{"formula": "SrSnO2", "sg": "Cmc21", "xc": "DFT-LDA", "ΔH_f [eV/atom]": -2.30}
{"formula": "GeSiCSn", "sg": "Pmm2, #25", "xc": "GGA-PBEsol", "ΔH_f [eV/atom]": 0.41}
{"formula": "ordered Ga0.875Al0.125As0.75Sb0.25", "sg": "Pm, #6", "xc": "GGA-PBE", "remark": "doubtful: it includes the strain energy of another functional's geometry", "ΔH_f [eV/atom]": -0.27}
{"formula": "Au2HgSnSe4", "sg": "I-42m", "xc": "GGA-PBE", "remark": "doubtful: it includes the strain energy of another functional's geometry", "ΔH_f [eV/atom]": -0.13}